{"compound": "NiTe2Zr6", "space_group": "P-62m", "method": "PBE", "density of states within about 0.4 eV of the Fermi energy [states/eV per atom]": 0.705}
{"compound": "CaCu5-type Co5Y", "experiment": "ordered moment 1.77 μB (CaCu5 type, for Co, 2c site, neutron diffraction)", "method": "LDA", "density of states within about 0.4 eV of the Fermi energy [states/eV per atom]": 1.573, "spin polarisation of the electronic states near the Fermi level [%]": -56.72, "maximum site-projected spin moment [μB]": 1.411}
{"compound": "Cu3Se2", "space_group": "Cm", "system": "indium atom occupying a copper lattice site (In_Cu) (7-fold site), sublattice concentration 1/18", "method": "PBEsol", "density of states within about 0.4 eV of the Fermi energy [states/eV per atom]": 0.501}
{"compound": "Au5Sn", "space_group": "R32", "system": "neutral gold-on-tin antisite (Au_Sn), 24-site supercell", "method": "LDA", "density of states within about 0.4 eV of the Fermi energy [states/eV per atom]": 0.346}
{"compound": "NiCo2S4", "space_group": "I41/amd", "method": "r²SCAN", "density of states within about 0.4 eV of the Fermi energy [states/eV per atom]": 0.517}
{"compound": "hcp rhenium", "space_group": "P63/mmc", "system": "neutral single vacancy (Vac_Re), 48-site supercell", "method": "PBEsol", "density of states within about 0.4 eV of the Fermi energy [states/eV per atom]": 0.872}
{"compound": "HfSb4Sr", "space_group": "Aem2", "system": "tungsten atom occupying a hafnium lattice site (W_Hf), sublattice concentration 1/4", "method": "PBEsol", "density of states within about 0.4 eV of the Fermi energy [states/eV per atom]": 0.569}
{"compound": "NbS2Se2W", "space_group": "P-6m2", "method": "r²SCAN", "remark": "doubtful", "density of states within about 0.4 eV of the Fermi energy [states/eV per atom]": 0.363}